First-principles data

1. BeZnGe<sub>2</sub>As<sub>4</sub> in I-42m: r2SCAN+rVV10 elongation of the equilibrium shape 1.02, flatness of the equilibrium shape 1, share of the equilibrium shape on its main form of face 48 %, mean surface energy of the equilibrium shape 0.97 J/m², formation energy of a 5 nm particle -0.056 eV per atom, sphericity of the equilibrium shape 0.95
2. La<sub>3</sub>MgN in Pm-3m: r2SCAN+rVV10 net magnetic moment 0.00 μB per atom